At the MGGAC level, a Cd-for-Zn substitution (Cd$_{Zn}$) in La$_2$FeZnC (space group No. 123) (1/6 substitution) (remark: doubtful: the cells may be in different spin or electronic states, so their differences needn't come from the stated change) shows a density of states within about 0.4 eV of the Fermi energy of 0.748 states/eV per atom.
According to rev-vdW-DF2, an As-for-Ge substitution (As$_{Ge}$) (next to 4 Si) in Sn$_3$Ge$_2$Si$_7$ (space group No. 8) (1/6 substitution) has a density of states within about 0.4 eV of the Fermi energy of 0.207 states/eV per atom.
According to r²SCAN, ordered Hf$_{0.5}$Zr$_{0.5}$Cr$_2$ (space group No. 216) has a density of states within about 0.4 eV of the Fermi energy of 0.720 states/eV per atom.
At the r2SCAN+SOC level, Y$_4$CBi$_2$ (space group No. 69) shows a density of states within about 0.4 eV of the Fermi energy of 0.684 states/eV per atom.
According to r²SCAN, Nb$_2$MoSiGe (space group No. 26) has a density of states within about 0.4 eV of the Fermi energy of 0.589 states/eV per atom, a Hill-averaged shear modulus G$_H$ of 116.5 GPa, a VRH Young's modulus of 294.1 GPa, an energy of mixing ΔE$_{mix}$ (reference states: Nb$_2$MoSi$_2$ and Nb$_2$MoGe$_2$, both in space group P4/mbm) of 1.015 meV per atom, a Poisson's ratio (Voigt–Reuss–Hill average) of 0.262 and an isotropic aggregate V$_P$ of 6.695 km/s.
At the HSE06 level, a neutral missing vanadium atom (Va$_{V}$) (8-fold site) in V$_3$Pd$_2$ (space group No. 139) (simulation box of 25 atoms) shows a density of states within about 0.4 eV of the Fermi energy of 0.590 states/eV per atom.
At the AM05 level, a neutral missing Pt atom (v$_{Pt}$) (site 1 of 4) in Pt$_9$Cu$_2$In (space group No. 123) (simulation box of 24 atoms) shows a density of states within about 0.4 eV of the Fermi energy of 0.865 states/eV per atom.
According to optB88-vdW, a Ru-for-Al substitution (Ru$_{Al}$) in Zr$_3$AlC$_2$ MAX phase (1/6 substitution) has a density of states within about 0.4 eV of the Fermi energy of 0.369 states/eV per atom.
According to r²SCAN, an Au-for-Ag substitution (Au$_{Ag}$) in SrAg$_3$Se$_3$ (space group No. 148) (1/12 substitution) has a density of states within about 0.4 eV of the Fermi energy of 0.640 states/eV per atom.
At the HSEsol level, Ni$_4$Pd (space group No. 71) shows a density of states within about 0.4 eV of the Fermi energy of 0.299 states/eV per atom, a spin polarisation of the electronic states near the Fermi level of -24.80 % and a largest on-site spin moment of 0.963 μ_B.
According to vdW-DF-cx, iron(II,III) oxide (space group No. 38) has a density of states within about 0.4 eV of the Fermi energy of 0.601 states/eV per atom and a largest on-site spin moment of 3.657 μ_B. In the lab, Fe3O4 (Fd-3m) shows an ordered moment of 3.7 μB (powder, for Fe, 298 K, B (octahedral) site, room temperature uncertain).
According to HSE06, a neutral Ge-on-Si antisite (site 2 of 5) in W3MoGeSi7 (space group Imm2) (36-atom cell) has a density of states within about 0.4 eV of the Fermi energy of 0.072 states/eV per atom.
At the r2SCAN+SOC level, a neutral missing Cu atom (v$_{Cu}$) in Mg$_4$PtCu (space group No. 97) (simulation box of 48 atoms) shows a density of states within about 0.4 eV of the Fermi energy of 0.372 states/eV per atom.
According to rev-vdW-DF2, 6R-tantalum disulfide (space group No. 160) has a density of states within about 0.4 eV of the Fermi energy of 0.522 states/eV per atom.
At the HSEsol level, an Al-for-As substitution (Al$_{As}$) in LaPtAs (space group No. 194) (1/12 substitution) shows a density of states within about 0.4 eV of the Fermi energy of 0.232 states/eV per atom.
At the LDA level, a neutral missing Ga atom (v$_{Ga}$) (12-fold site) in IrGa$_2$ (space group No. 189) (simulation box of 27 atoms) shows a density of states within about 0.4 eV of the Fermi energy of 0.349 states/eV per atom.
At the PBEsol level, Pd2AuTe6 (space group No. 162) shows a density of states within about 0.4 eV of the Fermi energy of 0.526 states/eV per atom.
According to optB88-vdW, the neutral Ta self-interstitial (Ta$_{i}$) in Ta$_3$RuSe$_8$ (space group No. 8) (simulation box of 24 atoms) has a density of states within about 0.4 eV of the Fermi energy of 0.429 states/eV per atom.
According to HSE06, the neutral In self-interstitial (In$_{i}$) in Cu$_6$InO$_8$Cl (space group No. 225) (simulation box of 32 atoms) has a density of states within about 0.4 eV of the Fermi energy of 0.272 states/eV per atom.
According to WC, Co$_5$NiSe$_8$ (space group No. 119) has a density of states within about 0.4 eV of the Fermi energy of 0.716 states/eV per atom.
According to r²SCAN, Be substituting for Si in TaSi2 (space group P3212) (1 in 18) has a density of states within about 0.4 eV of the Fermi energy of 0.261 states/eV per atom.
At the SOGGA level, MgLaCoAl2 (space group P4/mmm) shows a density of states within about 0.4 eV of the Fermi energy of 0.400 states/eV per atom.
According to r²SCAN, a Cd-for-Cu substitution (Cd$_{Cu}$) (next to 8 Au and 4 Zn) in Au$_4$Cu$_3$Zn (space group No. 12) (1/12 substitution) has a density of states within about 0.4 eV of the Fermi energy of 0.297 states/eV per atom.
At the GAM level, Au substituting for Ag in Ba2RhAgN (space group P4/mmm) (1 in 6) shows a density of states within about 0.4 eV of the Fermi energy of 0.453 states/eV per atom.